DFT results

| crystal | symmetry | case | functional | softest optical mode frequency at q = 0 (negative if unstable) [1/cm] |
|---|---|---|---|---|
| Ge2Ga2Te5 | P-3m1 | on the lattice of Ge2Sb2Te5 | LDA | -76.76 |
| SnGeS₂Se₂ | No. 6 | under uniaxial strain of +0.8% in the [001] direction | PBE+D3(BJ) | 73.44 |
| NbSiC₂ | No. 186 | P = 10 GPa | PET-OMAD-S (machine-learned potential) | 76.99 |
| HfPtSi | No. 216 | - | optB88-vdW | 176.5 |